According to PBE+U, the (010) MgV2O6 surface (No. 12) (6.9 Å thick) has an electron affinity of 4.5 eV.

According to PBE+D3(BJ), a two-dimensional (2D) nanosheet of Al2PCl (No. 31) (number of layers: 1) has an electron affinity of 5.4 eV.

According to DFT-PBEsol, the (100) ordered In0.6Ga0.4As0.8Sb0.2 surface (No. 44) (6.4 Å thick) has an electron affinity of 4.7 eV.

At the HSE06@PBE level, the (100) Cd2ZnS2Se surface (No. 119) (4.1 Å thick) shows an electron affinity of 3.4 eV.